Calculated properties

A Zn atom (bonded to 4 O; 3.64 Å from the defect) at an O vacancy holding one H (charge -1; as H on metal; the missing O was bonded to 2 Ga and 1 Zn; nearest metals Zn at 1.6 Å, Ga at 1.8 Å, Ga at 1.9 Å, Zn at 3.2 Å and In at 3.3 Å) in amorphous InGaZnO₄ was studied in HSE06 on r2SCAN geometries (remark: such values missed their lab check; a learned potential made the glass; it may ionize in a larger cell; metals trap two of the electrons, and in HSE06 such forms are almost never as stable as charge +1; the sign means little, as η is near 1), where its quadrupole coupling C_Q of ⁶⁷Zn equals 17.4 MHz.